With GGA-PBE, we obtain for Mn4SnP10 in R3m a lattice constant a of 7.178 Å and a c of 18.43 Å.

With GGA-PBEsol, we obtain for CdS in P63mc (-1.5% uniaxial strain along [0001]) a lattice constant a of 4.134 Å, a c of 26.45 Å, a mass per unit volume of 4.902 g cm⁻³, an average nearest-neighbor distance of 2.513 Å, a minimum first-shell coordination distance d_min of S of 2.512 Å and a first-shell S bond distance (max.) of 2.516 Å. In experiments on unstrained CdS (hexagonal, P63mc), the density is 4.82 g/cm³ (298 K).

With GGA-PBEsol, we obtain for CaMg4Y in P-6m2 (+1.6% biaxial strain in the (0001) plane) a lattice constant a of 6.192 Å, a c of 9.729 Å, a mass per unit volume of 2.326 g cm⁻³, an average nearest-neighbor distance of 3.185 Å, a minimum first-shell coordination distance d_min of Y of 3.523 Å and a first-shell Y bond distance (max.) of 3.788 Å.

Calculations on HfZrSe4 in Pc (-2% biaxial strain in the (010) plane) with GGA-PBE yield a lattice constant a of 6.289 Å, a b-axis lattice constant of 6.813 Å, a c of 6.354 Å, a mass per unit volume of 7.144 g cm⁻³, an average nearest-neighbor distance of 2.655 Å and a minimum first-shell coordination distance d_min of Zr of 2.611 Å.